r²SCAN predicts that Ti at the Σ19 (331)[1-10] symmetric tilt grain boundary in fcc Cu (substituting for Cu 3.3 Å from the boundary plane, one solute atom per 1.11 nm²) (remark: this method missed its lab check) has a segregation energy ΔE_seg from a bulk Cu substitutional site (negative if bound) of -0.04 eV.
r²SCAN+rVV10 predicts that a PbTiO3(001) thin-film capacitor (polar tetragonal P4mm phase) with VN(001) electrodes at zero bias (short circuit) (17 cation planes thick, ending in TiO2, rock-salt VN strained to fit the film, abrupt single-domain model, planes counted from the interface that the polarization points away from) (remark: not checked against measurements; the electrode is strained by up to 5.3%) has a layer-averaged cation Bader charge (cation layer 1) of 2.27 e, a layer-averaged cation Bader charge (cation layer 2) of 1.44 e, a layer-averaged cation Bader charge (cation layer 3) of 2.30 e, a layer-averaged cation Bader charge (cation layer 4) of 1.43 e, a layer-averaged cation Bader charge (cation layer 5) of 2.30 e and a layer-averaged cation Bader charge (cation layer 6) of 1.43 e.
DFT-LDA predicts that w-Al0.75Sc0.25N:Ga with Ga at 16.7% of cation sites ((0001) growth plane, +3% biaxial strain, disorder represented by a single quasi-random Al28Sc12Ga8N48 supercell) (remark: the same calculation in HSE06 missed its lab check) has a calculated band gap E_g (counting any defect levels) of 2.8 eV.
DD-RSH-CAM gives nickel substituting for gallium in beta-Ga2O3 (4i lattice site, nearest-neighbour shell of 6 O atoms, mean separation 2.00 Å) (remark: this method missed its lab check) a highest stable charge q of 1 e and a lowest stable charge state of -1 e.